{"compound": "amorphous phase of In-Ga-Zn-O with 3:1:1 cation stoichiometry", "system": "In atom (bonded to 5 O at 2.02 to 2.24 Å), defect-free quenched configuration #1", "method": "r²SCAN", "remark": "such values missed their lab check, which had only other elements; a learned potential made the glass", "¹¹⁵In quadrupolar coupling constant C_Q [MHz]": -268, "η_Q": 0.27}
{"compound": "amorphous phase of In-Ga-Zn-O with 2:1:1 cation stoichiometry", "system": "In atom (bonded to 6 O at 2.08 to 2.24 Å), defect-free quenched configuration #1", "method": "LAK on r²SCAN geometries", "remark": "such values missed their lab check, which had only other elements; a learned potential made the glass", "¹¹⁵In quadrupolar coupling constant C_Q [MHz]": 201}
{"compound": "amorphous phase of In-Ga-Zn-O with 3:1:2 cation stoichiometry", "system": "In atom (bonded to 5 O and 1 H; to 6 O without the defect; 2.14 Å from the defect) at an O vacancy holding one H (charge +1; as H on metal; the missing O was bonded to 4 In; nearest metals In at 2.1 Å, In at 2.3 Å, In at 2.3 Å, In at 2.5 Å and Ga at 3.5 Å)", "method": "HSE06 on r²SCAN geometries", "remark": "such values missed their lab check, which had only other elements; a learned potential made the glass", "¹¹⁵In quadrupolar coupling constant C_Q [MHz]": -103}
{"compound": "amorphous phase of In-Ga-Zn-O with 4:2:3 cation stoichiometry", "system": "In atom (bonded to 6 O at 2.07 to 2.35 Å), defect-free quenched configuration #1", "method": "HSE06 on r²SCAN geometries", "remark": "such values missed their lab check, which had only other elements; a learned potential made the glass", "¹¹⁵In quadrupolar coupling constant C_Q [MHz]": -307}
{"compound": "amorphous In-Zn oxide (In:Zn = 1:2)", "system": "In atom (neighbours O at 2.06, 2.11, 2.14, 2.17 and 2.20 Å; nearest metal Zn at 2.99 Å; 2.36 Å from the defect) at an O vacancy (charge +2; the missing O was bonded to 3 In and 2 Zn; nearest metals Zn at 2.2 Å, In at 2.4 Å, In at 2.4 Å, Zn at 2.4 Å and In at 2.6 Å)", "method": "HSE06 on r²SCAN geometries", "remark": "such values missed their lab check, which had only other elements; a learned potential made the glass", "¹¹⁵In quadrupolar coupling constant C_Q [MHz]": 244, "η_Q": 0.86}
{"compound": "underdense amorphous InGaZnO4 of density 5.24 g/cm³", "system": "In atom (with a share of the trapped electrons; neighbours O at 2.27, 2.41 and 2.46 Å; nearest metal Ga at 3.30 Å; 2.51 Å from the defect) at interstitial H (charge -1; as a hydroxyl; nearest metals Zn at 2.5 Å, In at 2.5 Å, In at 2.6 Å, Zn at 2.6 Å and In at 3.6 Å)", "method": "HSE06 on r²SCAN geometries", "remark": "such values missed their lab check, which had only other elements; a learned potential made the glass; metals trap two of the electrons, and in HSE06 such forms are almost never as stable as charge +1; includes a lasting rearrangement of the glass; the sign means little, as η is near 1", "¹¹⁵In quadrupolar coupling constant C_Q [MHz]": 213, "η_Q": 0.89}
{"compound": "amorphous phase of In-Ga-Zn-O with 5:1:3 cation stoichiometry", "system": "In atom (neighbours O at 2.03, 2.12, 2.25, 2.26 and 2.59 Å; H at 1.96 Å; nearest metal Ga at 2.95 Å; 1.96 Å from the defect) at an O vacancy holding two H (charge +2; as one H on metal and a hydroxyl; the missing O was bonded to 2 In and 1 Zn; nearest metals In at 2.0 Å, In at 2.1 Å, Zn at 2.3 Å, In at 3.2 Å and Zn at 3.3 Å)", "method": "LAK on r²SCAN geometries", "remark": "such values missed their lab check, which had only other elements; a learned potential made the glass", "¹¹⁵In quadrupolar coupling constant C_Q [MHz]": -286, "η_Q": 0.55}
{"compound": "non-crystalline In2O3", "system": "In atom (with a share of the trapped electrons; neighbours O at 2.07, 2.13, 2.14 and 2.40 Å; nearest metal In at 2.85 Å; 2.9 Å from the defect) at interstitial H (charge -1; as a hydroxyl; nearest metals In at 2.7 Å, In at 2.8 Å, In at 2.9 Å, In at 3.0 Å and In at 3.1 Å)", "method": "HSE06 on r²SCAN geometries", "remark": "such values missed their lab check, which had only other elements; a learned potential made the glass; it may ionize in a larger cell; metals trap two of the electrons, and in HSE06 such forms are almost never as stable as charge +1", "¹¹⁵In quadrupolar coupling constant C_Q [MHz]": 359, "η_Q": 0.34}
{"compound": "In-Ga-O in the amorphous phase (In:Ga at. ratio 3:1)", "system": "In atom (bonded to 7 O at 2.11 to 2.60 Å), defect-free quenched configuration #1", "method": "HSE06 on r²SCAN geometries", "remark": "such values missed their lab check, which had only other elements; a learned potential made the glass", "¹¹⁵In quadrupolar coupling constant C_Q [MHz]": -167}
{"compound": "amorphous phase of In-Ga-Zn-O with 10:1:1 cation stoichiometry", "system": "In atom (bonded to 7 O; to 6 O without the defect; 3.34 Å from the defect) at interstitial H (charge -1; as a hydroxyl; nearest metals In at 2.6 Å, In at 2.7 Å, In at 2.7 Å, In at 2.8 Å and In at 2.9 Å)", "method": "HSE06 on r²SCAN geometries", "remark": "such values missed their lab check, which had only other elements; a learned potential made the glass; it may ionize in a larger cell; metals trap two of the electrons, and in HSE06 such forms are almost never as stable as charge +1", "¹¹⁵In quadrupolar coupling constant C_Q [MHz]": 143}
{"compound": "amorphous phase of In-Ga-Zn-O with 4:1:1 cation stoichiometry", "system": "In atom (bonded to 6 O; 2.60 Å from the defect) at interstitial H (charge +1; as a hydroxyl; nearest metals In at 2.6 Å, Zn at 2.6 Å, In at 2.7 Å, In at 2.8 Å and Ga at 3.2 Å)", "method": "LAK on r²SCAN geometries", "remark": "such values missed their lab check, which had only other elements; a learned potential made the glass", "¹¹⁵In quadrupolar coupling constant C_Q [MHz]": -134}
{"compound": "amorphous phase of In-Ga-Zn-O with 2:2:1 cation stoichiometry", "system": "In atom (bonded to 6 O at 2.07 to 2.49 Å), defect-free quenched configuration #8", "method": "LAK on r²SCAN geometries", "remark": "such values missed their lab check, which had only other elements; a learned potential made the glass", "¹¹⁵In quadrupolar coupling constant C_Q [MHz]": -280}